| Compound | System | Method | Remark | Result |
|---|---|---|---|---|
| a-InGaZnO4 at a low density of 5.53 g/cm³ | In atom (bonded to 4 O and 1 H; to 5 O without the defect; 2.18 Å from the defect) at an O vacancy holding one H (charge -1; as H on metal; the missing O was bonded to 3 In and 1 Zn; nearest metals In at 1.7 Å, Zn at 2.0 Å, In at 2.5 Å, In at 2.7 Å and In at 2.8 Å) | HSE06 on r²SCAN geometries | such values missed their lab check, which had only other elements; a learned potential made the glass; it may ionize in a larger cell; metals trap two of the electrons, and in HSE06 such forms are almost never as stable as charge +1 | ¹¹⁵In nuclear quadrupole coupling constant (C_Q) -278 MHz |
| reaction TiI* → Ti* + I* on Si-terminated C54-TiSi2(111) precovered with 8.8 Si per nm² | slab cell with a surface area of 1.36 nm² | RPBE//rev-vdW-DF2 | this method puts whole depositions too far uphill | reaction energy with each species adsorbed separately 0.74 eV |
| product complex of the gas-phase protolysis Ni(acac)2 + HCl → Ni(acac)Cl + Hacac | triplet; Hacac: acetylacetone (enol), acac: acetylacetonate | ωB97X-D3(BJ) | - | Hirshfeld fragment charge (first reactant) 0.21 e; total spin population on the atoms of the first reactant 1.93 |
| β-gallium oxide | gallium monovacancy (V_Ga), at the Ga site with 4 O neighbors (average distance 1.84 Å), spin moment 1 μB in the -2 charge state and 0 μB in the -3 charge state, with the -3 charge state in a metastable structure | DD-r²SCAN | one charge is never the lowest (negative U); an unsure charge correction; such values missed their lab check | lattice relaxation energy in charge state -2, starting from the relaxed structure of charge state -3 1.34 eV; Huang-Rhys parameter for charge state -2, from the relaxed geometry of charge state -3 32; effective vibrational energy ħΩ of the charge -2 state along the -2/-3 configuration coordinate 37 meV; lattice relaxation energy in charge state -3, starting from the relaxed structure of charge state -2 1.38 eV; Huang-Rhys parameter for charge state -3, from the relaxed geometry of charge state -2 30; effective vibrational energy ħΩ of the charge -3 state along the -2/-3 configuration coordinate 41 meV |